DFT results

BaBON (P2_1/c) by DFT-r2SCAN → enthalpy of formation -2.12 eV per atom
Sr2InTeSe5 (Cmc2_1) by r2SCAN+rVV10 → average atomic basin volume of strontium from Bader analysis 20.0 Å^3, average atomic basin volume of indium from Bader analysis 19.9 Å^3, average atomic basin volume of tellurium from Bader analysis 25.7 Å^3, average atomic basin volume of selenium from Bader analysis 33.7 Å^3
Sc2Sn3 (Fdd2) by DFT-r2SCAN → average atomic basin volume of scandium from Bader analysis 13.1 Å^3, average atomic basin volume of tin from Bader analysis 30.0 Å^3
Rb6HgO2 (P-31m) by r2SCAN+rVV10 → average atomic basin volume of rubidium from Bader analysis 39.1 Å^3, average atomic basin volume of mercury from Bader analysis 89.0 Å^3, average atomic basin volume of oxygen from Bader analysis 22.1 Å^3
Ti4AlSi7 (I-4m2) by DFT-r2SCAN → shear modulus μ 116 GPa, elastic modulus (E) 270 GPa, negative ratio of transverse to axial strain 0.17, density 4.00 g cm⁻³, bulk modulus under hydrostatic loading 133 GPa, universal anisotropy 0.30
Gd2ReO5 (I4/m) by DFT-r2SCAN → electron effective mass in the ab plane 1.9 m_e, electron effective mass along the c axis 1.3 m_e
KTl2F7 (Cmmm) by DFT-HSE06 → calculated E_g 3.95 eV
NaAc2MnO6 (P21/c) by r2SCAN+U → DOS at E_F 0.65 per eV per atom
La6Sb3TeSe2 (C2/m) by r2SCAN+rVV10 → DOS at E_F 0.42 per eV per atom
Rb2NiPu3O12 (R-3m) by DFT-r2SCAN → d_NN(Pu–O) 1.86 Å, d_NN(Ni–O) 1.99 Å, d_NN(Rb–O) 3.20 Å
C6H4O2N2 (P-1) by r2SCAN+rVV10 → energy offset between the first and second valence bands 0.09 eV
TlCeS2 (R-3m) by r2SCAN+rVV10 shifted to the HSE06 gap → calculated blueshift of the absorption onset from the bandgap 0.67 eV, photon energy hν at the 10 per micron onset of direct absorption 5.39 eV, direct optical absorption coefficient α at λ = 589 nm 0.00 per μm, ideal solar cell efficiency for a 0.5 μm thick absorber with direct absorption only 2.0 %
Y4GaSbS9 (Aea2) by DFT-r2SCAN → occupation n_4d per Y atom 1.7, occupation n_4s per Ga atom 0.9, occupied Ga 4s band center relative to the valence band maximum -7.49 eV, occupation n_4p per Ga atom 1.7, occupation n_5s per Sb atom 1.8, occupied Sb 5s band center relative to the valence band maximum -7.95 eV
Cs2S2O6 (P63mc) by DFT-r2SCAN → single-crystal elastic constant C11 33.0 GPa, single-crystal elastic constant C12 16.6 GPa, single-crystal elastic constant C13 8.1 GPa, single-crystal elastic constant C33 15.4 GPa, single-crystal elastic constant C44 9.0 GPa
Ti2V2O7 (P1) by r2SCAN+U → electron effective mass for density of states calculations 4.7 m_e, effective density of states for electrons at T = 300 K 2.6e+20 cm⁻³, energy separation to the next conduction band of the same spin 0.08 eV, separation between the spin-up and spin-down conduction band minima 0.07 eV, hole eff. mass 4.1 m_e, density-of-states mass m_d* for holes 3.3 m_e
RbK2(CO3)2 (R-3m) by DFT-r2SCAN → occupation n_2p per O atom 4.8, O 2p-band center vs. E_F (occupied states) -3.16 eV